Calculated properties

[PET-OMat-S (machine-learned potential)] intermetallic FePt3Ni2 (space group No. 47): shear modulus (Hill average) = 83.00 GPa, Young's modulus (Hill average) = 215.8 GPa